Computed values

Formula; Case; Method; Remark; +2/+1 trap level above the valence band edge of 4H-SiC [eV]; E_CBM − ε(+2/+1) in 4H-SiC [eV]; ε(+2/+1) − E_VBM, a-SiO2 [eV]; Trap depth below the conduction band of amorphous SiO2, +2/+1 transition [eV]; +1/0 trap level above the valence band edge of 4H-SiC [eV]; E_CBM − ε(+1/0) in 4H-SiC [eV]
C-for-Si substitution in the near-interface region of the SiO2/4H-SiC(11-20) stack; 0.9 Å into the 4H-SiC from interface 1, at a site bonded to 3 C + 1 O; hybrid DFT (HSE06); "one site in one model; one charge is only metastable; this method missed its lab check"; -0.40; 3.54; 2.00; 5.47; -0.27; 3.41